Crystal & Space group & Case & Method & Strain energy per atom [meV atom⁻¹] & Average of the two in-plane principal stresses (tension taken as positive) [GPa] \\
\hline
Al5As3Sb2 & Imm2 & +2% biaxial strain in the (001) plane & SCAN & 6.289 & 1.973 \\
YScInN3 & P3m1, trigonal & ε_biax = -1.5% in the (10-10) plane & PET-MAD-S 1.6 (machine-learned potential) & 6.776 & -5.857 \\
post-perovskite MgGeO3 & - & under biaxial strain of +2% in the (010) plane, other dimensions fixed & r²SCAN & 11.25 & 9.430 \\
Ag2HgSnS2Se2 & Fmm2, orthorhombic & ε_biax = -1.2% in the (001) plane & rVV10 & 0.888 & -0.421 \\